- bixbyite In$_{2}$O$_{3}$ (space group Ia$\bar{3}$), defect pair of an In vacancy defect and substitutional Mo on the In site, charge +1, spin 1/2, on the In site with 6 O at a mean 2.18 Å and the In site with 6 O at a mean 2.19 Å, about C1 symmetry, nucleus: Mo with 6 O at 1.75 to 2.20 Å, part of the defect, 5.45 Å from the atom with the most spin: PBEsol on HSE06 geometries (remark: transition-metal guests' couplings missed their lab check; this charge is never the stable one) a$_{iso}$ for molybdenum-95 0.06 MHz, anisotropic ⁹⁵Mo hyperfine constant b (A∥ = a + 2b) -0.02 MHz
- Cd-doped 3C-SiC (F-43m) with 6.25% of the Si sites substituted (3.0×10²¹ cm⁻³), periodically doped with neutral impurities, r2SCAN cell parameters from before doping, excluding SOC: DFT (r2SCAN) (remark: not checked against measurements; its carriers are neither clearly free nor bound; the valence band edge is ill-defined) computed band-centre energy of the second-lowest minority-spin gap-state band, referenced to the VBM 0.66 eV, computed second-lowest minority-spin in-gap impurity band bottom relative to the VBM 0.49 eV, computed top of the second-lowest minority-spin impurity band in the gap above the valence band edge 0.85 eV, filling fraction of the second-lowest in-gap impurity band in the minority-spin channel 5 %, Cd weight of the second-lowest minority-spin in-gap impurity band 18 %, projection of the second-lowest minority-spin in-gap impurity band onto the atoms adjacent to Cd 40 %